Simulation summary

When a neutral Al antisite on the Nb site (Al_Nb) in Al3 Nb1 Ti2 (Cmmm) (36-atom supercell, referenced to the pure elements) is calculated with PBEsol, the E_form is 0.07 eV.
When N incorporated on the O sublattice (N_O) (site 2 of 4) in Cs2 Li2 O4 Ti1 (P-1) (1 in every 16 substituted) is calculated with CAM-B3LYP (remark: doubtful), the calculated largest gap near EF is 5.546 eV.
When an atomically thin sheet of Re2 S1 Se1 Te2 (P-1) (2 ML) is calculated with HISS, the calculated Eg^dir is 1.733 eV and the hole effective mass mh* harmonically averaged over directions is 1.434 m_e.
When a neutral N antisite on the C site (N_C) in C6 Co1 Cs2 Li1 N6 (Fm-3m) (32-atom supercell, referenced to the pure elements) is calculated with LDA (remark: doubtful: it includes the strain energy of another functional's geometry), the E_form is -0.15 eV.